When the (013) surface of MnCo2B (Immm) is calculated with r2SCAN, the γ_surf is 1.39 J/m2.